Computed values

(0001) face of beta-Si₃N₄ bearing 6.0 NH₂ and 6.0 NH species per square nanometre, surface N atom (bonded to 2 Si, and to Hf of the adsorbate; 1.5 Å below the adsorbate-free surface's top heavy atom) beside the adsorbed product of the step Hf-N-H* + BCl3 → Hf-N-BCl2* + HCl (earlier: HfCl4 binds at N-H and loses Cl as HCl, then NH3 replaces the grafted group's Cl with NH2, releasing HCl (three times)), adsorbed at an areal density of 0.67/nm² by r²SCAN ΔSCF on r²SCAN+rVV10 geometries (remark: its lab check passed, but had no case like this; the product may have lower forms) -> nitrogen 1s ionisation energy referred to the adsorbate-free surface's vacuum level after calibration against a single measured line 399.49 eV, N 1s binding energy shift relative to the substrate peak -0.93 eV, N 1s CLS in the initial-state approximation, relative to the substrate peak -0.84 eV, final-state term of ΔEB(N 1s) relative to the substrate peak -0.09 eV
α-cristobalite SiO2(101) with 4.9 single silanols per nm², N atom (in C6H16NSi; bonded to 2 C and Si; accepting an H bond from O) of the adsorbed product of the step O-H* + SiMe3(NEt2) → O-SiMe2(NEt2)* + CH4, coverage 0.61 per nm² by PBEsol ΔSCF on r²SCAN+rVV10 geometries (remark: its lab check passed, but had no case like this; the product may have lower forms) -> nitrogen 1s ionisation energy referred to the adsorbate-free surface's vacuum level after calibration against a single measured line 404.35 eV